Computed values

Cd4AgGaO6 (P2/m) by MACE-MPA-0 (machine-learned potential) → atomic volume 13 A^3/atom
tetragonal Cs2PdI6 (I4/mmm), +0.5% equibiaxial strain in (001) by DFT-PBEsol → lowest optical phonon frequency at Γ (imaginary shown as negative) 13.54 1/cm
WCo2 (Fd-3m) by WC (remark: doubtful: the smearing may have much effect on the result) → net magnetic moment μ 0.0 μB per atom
low quartz (silica), -1% axial strain in the [0001] direction by WC → theoretical electronic band gap 5.7 eV [lab value: unstrained SiO2 (quartz, P3121): band gap 9.0 eV (approximate)]
orthorhombic DyCoB4 (Pbam) by DFT-PBE → a 5.891 angstrom, b-axis lattice constant 11.41 angstrom, unit-cell parameter c 3.381 angstrom
ZrSn2S6, two-dimensional (2D) nanosheet, in-plane strain: +0.5%, biaxial by DFT-PBEsol → ionisation energy 6.7 eV
Mo2Se3Te, sheet by DFT-PBE (remark: doubtful) → ionisation energy 5.4 eV
magnesium iodide, two-dimensional (2D) nanosheet, uniaxially strained in-plane by +1.6%, normal to a shortest lattice vector, remaining dimensions unchanged by DFT-PBEsol → strain energy per atom 1.125 meV atom⁻¹, in-plane uniaxial stress (+ tensile, − compressive) 0.472 N/m